Simulation summary

With DFT (r2SCAN), we obtain for interstitial rhodium in ZrN (zirconium(III) nitride) (space group Fm-3m, no. 225) (remark: not checked against measurements; it pushes an atom of N off its site) a solution energy of Rh relative to bulk Rh of 7.72 eV. With r2SCAN on HSE06 geometries, we obtain for Mg on Hf's site next to Mg on Hf's site in HfO2 (space group Pca21) (charge -1, spin 1/2, about C1 symmetry, nucleus: O with 1 O at 1.33 Å, 1 Mg at 2.06 Å and 1 Hf at 2.30 Å, with the most spin) (remark: this charge is never the stable one; the electron may be partly the host's own; in a test radical the isotropic part was over 25% off the all-electron value) a ¹⁷O Fermi contact term of -62.9 MHz and a uniaxial hyperfine constant b of the oxygen-17 nucleus (A∥ = a + 2b) of -81.1 MHz. Calculations on the etch step (*Si)2SiCl2 + Br(g) → (*Si)SiBrCl2 + *Si• (Br• breaking the Si-Si back bond; once the site has reacted with 1 Cl2) on Si(100)-(2×1) slab fully Cl-capped at the dimers, one Cl per dimer atom (1.18 nm² slab cell) with transition-state theory on HSE06-D3(BJ)//r2SCAN+rVV10 with a ωB97M-V cluster correction (remark: r2SCAN+rVV10 missed its lab check on barriers; includes the strain of a crowded layer; semilocal DFT tends to lower or remove radicals' barriers; the path was followed in a higher electronic state; without the halogen atom's spin-orbit coupling) yield a log10 of the pseudo-first-order rate constant in s⁻¹ per free site, from the gas at 1 Torr and 25 °C of 2.7, a log10 of the pseudo-first-order rate constant in s⁻¹ per free site, from the gas at 1 Torr and 250 °C of 3.1 and a log10 of the pseudo-first-order rate constant in s⁻¹ per free site, from the gas at 1 Torr and 600 °C of 3.4. With DFT (r2SCAN), we obtain for an O atom (bonded to 1 Ga and 3 Zn; 3.54 Å from the defect) at interstitial H (charge +1; as a hydroxyl; nearest metals Zn at 2.4 Å, Zn at 2.6 Å, Zn at 3.1 Å, Ga at 3.1 Å and Zn at 3.1 Å) in amorphous Ga-Zn oxide (Ga:Zn = 1:5) (remark: not checked against measurements; a learned potential made the glass; without the cell's charged background, about 0.2 eV higher per unit of positive charge; with the core hole its sign may differ) an O 1s XPS binding energy shift (initial-state approximation) referenced to the mean of all O sites in the defect-free film of 0.38 eV and an initial-state oxygen 1s core-electron binding energy minus that of the same atom without the defect of 0.05 eV. Calculations on the reactant complex of the gas-phase ligand exchange HfH3Cl + BH3 → HfH4 + BH2Cl (singlet) with ωB97M-V//ωB97X-D3(BJ) (remark: not checked against measurements) yield a H − H(separated reactants) at 298 K of -233.7 kJ mol⁻¹. Calculations on a pair made of an indium vacancy and molybdenum replacing indium in bixbyite diindium trioxide (space group Ia-3, no. 206) (6-fold O-coordinated In site (mean distance 2.19 Å) and 6-fold O-coordinated In site (mean distance 2.19 Å), total magnetic moment 0 μB for q = +2 and 1 μB for q = +1, metastable configuration for q = +1) with HISS (remark: one charge is never the lowest (negative U)) yield a ΔQ (+2/+1) of 2.97 amu^½ Å and a max. atomic displacement, +2/+1 of 0.35 angstrom. Calculations on gaseous SiFI2 (name: fluorodiiodosilyl radical) with G0W0@ωB97X-D3(BJ)//ωB97X-D3(BJ) (remark: not checked against measurements) yield an electron binding energy of occupied level 1, numbered downward from the highest with degenerate levels taken together of 8.8 eV, an electron binding energy of occupied level 2, numbered downward from the highest with degenerate levels taken together of 10.0 eV, an electron binding energy of occupied level 3, numbered downward from the highest with degenerate levels taken together of 10.3 eV, an electron binding energy of occupied level 4, numbered downward from the highest with degenerate levels taken together of 10.8 eV, an electron binding energy of occupied level 5, numbered downward from the highest with degenerate levels taken together of 11.3 eV and an electron binding energy of occupied level 6, numbered downward from the highest with degenerate levels taken together of 11.8 eV. Calculations on the Rh(111) surface step CH<sub>3</sub>CH<sub>2</sub>I(a) → C<sub>2</sub>H<sub>5</sub>(a) + I(a) (1.9 MeCp/nm² preadsorbed) (slab cell with a surface area of 1.57 nm²) with r2SCAN+rVV10//rev-vdW-DF2 (remark: the same calculation in rev-vdW-DF2 missed its lab check on clean surfaces' barriers; the slab's lower magnetic state isn't used; the clean surface's cell may differ in width) yield a coverage-induced shift of the transition-state energy from its clean-surface value, both relative to the gas phase of 0.19 eV.